First-principles data

A pair made of a substitutional Sc impurity at the Mg site and a substitutional Ti impurity at the Mg site in rocksalt MgO (charge +1, spin 1, about C2v symmetry, nucleus: Sc with 6 O at 2.10 to 2.13 Å, part of the defect, 2.88 Å from the atom with the most spin) was studied in DD-PBE0 on HSE06 geometries (remark: not checked against measurements), where its nuclear quadrupole coupling constant of ⁴⁵Sc equals -3.84 MHz.